{"formula": "tetragonal ordered Hg0.5Zn0.5Te", "sg": "P-4m2", "xc": "DFT-r2SCAN", "remark": "without LO-TO splitting", "ω_max(Γ) [1/cm]": 178}
{"formula": "orthorhombic TaW3Mo4", "sg": "Pmmm", "xc": "PET-OMat-S (machine-learned potential)", "remark": "without LO-TO splitting", "ω_max(Γ) [1/cm]": 256}
{"formula": "rhombohedral Sb2Se2Te", "sg": "R-3m", "xc": "vdW-DF3-opt1", "remark": "without LO-TO splitting", "ω_max(Γ) [1/cm]": 186}
{"formula": "MnInAl", "sg": "P42/mmc", "xc": "DFT-PBEsol", "remark": "not the ground state; without LO-TO splitting", "ω_max(Γ) [1/cm]": 314}
{"formula": "tetragonal YAuP2", "sg": "I-4m2", "xc": "SevenNet-0 (machine-learned potential)", "remark": "without LO-TO splitting", "ω_max(Γ) [1/cm]": 388}
{"formula": "monoclinic Cs2NaInBr4", "sg": "P2/m", "xc": "SevenNet-l3i5 (machine-learned potential)", "remark": "without LO-TO splitting", "ω_max(Γ) [1/cm]": 98}
{"formula": "rhombohedral AlB4N4P", "sg": "R3m", "xc": "PET-OMat-S (machine-learned potential)", "remark": "without LO-TO splitting", "ω_max(Γ) [1/cm]": 1143}
{"formula": "tetragonal ordered Ga0.2Al0.8As0.8P0.2", "sg": "I-4m2", "xc": "PET-OMat-S (machine-learned potential)", "remark": "without LO-TO splitting", "ω_max(Γ) [1/cm]": 422}